compound  symmetry  functional  result  lab value
triclinic Mo2O5Cl2  P-1, no. 2  r²SCAN+D4  crystal density 3.67 g cm⁻³; energy above the convex hull of competing phases 37 meV atom⁻¹  -
monoclinic Au3PO4  C2/c, no. 15  r²SCAN  crystal density 8.93 g cm⁻³; energy above the convex hull of competing phases 187 meV atom⁻¹; atomisation energy per atom 4.02 eV atom⁻¹  -
orthorhombic bismuth iodide BiI3  Cmcm, no. 63  optB86b-vdW  crystal density 6.28 g cm⁻³; energy above the convex hull of competing phases 62 meV atom⁻¹  BiI3 (R-3): density 5.778 g/cm³ (293 K)
BaErCuSe3  Cmcm  r²SCAN  crystal density 6.57 g cm⁻³; energy above the convex hull of competing phases -61 meV atom⁻¹  -
Ba7Cu4S4  P-3m1  GGA-PBE  crystal density 4.59 g cm⁻³; energy above the convex hull of competing phases 23 meV atom⁻¹; atomisation energy per atom 3.78 eV atom⁻¹; DOS at E_F 0.36 per eV per atom  -
cubic intermetallic Dy3Ni6Al2  Im-3m, no. 229  r²SCAN  crystal density 8.57 g cm⁻³; energy above the convex hull of competing phases -20 meV atom⁻¹; DOS at E_F 0.56 per eV per atom  -
rhombohedral KLa5H5S4  R3m, no. 160  r²SCAN  crystal density 4.60 g cm⁻³; atomisation energy per atom 4.48 eV atom⁻¹; DOS at E_F 0.145 per eV per atom  -
ThNi2Si2  I4/mmm  GGA-PBE  crystal density 8.43 g cm⁻³; energy above the convex hull of competing phases 12 meV atom⁻¹; atomisation energy per atom 5.84 eV atom⁻¹; DOS at E_F 0.55 per eV per atom  density 8.49 g/cm³ (ThCr2Si2 type, X-ray density, X-ray diffraction)
CsCl-type LiAl  -  r²SCAN+rVV10  crystal density 1.85 g cm⁻³; atomisation energy per atom 2.76 eV atom⁻¹; DOS at E_F 0.224 per eV per atom  LiAl (δ, cubic, Fd-3m): density 1.725 g/cm³
tetragonal titanium vanadium ruthenium germanide TiV2Ru5Ge2  P4/mbm, no. 127  r²SCAN  crystal density 9.03 g cm⁻³; energy above the convex hull of competing phases 419 meV atom⁻¹; atomisation energy per atom 5.45 eV atom⁻¹; DOS at E_F 0.50 per eV per atom  -
tetragonal intermetallic CsMgPt5Bi2  P4/mmm, no. 123  r²SCAN+rVV10  crystal density 12.53 g cm⁻³; energy above the convex hull of competing phases 148 meV atom⁻¹; atomisation energy per atom 4.59 eV atom⁻¹; DOS at E_F 0.70 per eV per atom  -
hexagonal potassium tungsten phosphide KW4P5  P6_3/mmc, no. 194  GGA-PBE  crystal density 9.29 g cm⁻³; energy above the convex hull of competing phases 23 meV atom⁻¹; atomisation energy per atom 5.59 eV atom⁻¹; DOS at E_F 0.32 per eV per atom  -
orthorhombic rubidium lithium indium sulfide Rb2Li3InS4  Ibam, no. 72  r²SCAN  crystal density 3.07 g cm⁻³; energy above the convex hull of competing phases -27 meV atom⁻¹; atomisation energy per atom 3.43 eV atom⁻¹  -
monoclinic Tl2TeI6  P2_1/c, no. 14  r²SCAN+rVV10  crystal density 5.97 g cm⁻³; energy above the convex hull of competing phases -33 meV atom⁻¹; atomisation energy per atom 2.20 eV atom⁻¹  -
trigonal actinium iodide AcI2  P-3m1, no. 164  r²SCAN+rVV10  crystal density 6.28 g cm⁻³; energy above the convex hull of competing phases 109 meV atom⁻¹; atomisation energy per atom 3.78 eV atom⁻¹; DOS at E_F 0.62 per eV per atom  -
AgZn2AlSe4  I-42m  r²SCAN+rVV10  crystal density 5.17 g cm⁻³; energy above the convex hull of competing phases 10 meV atom⁻¹; atomisation energy per atom 3.40 eV atom⁻¹  -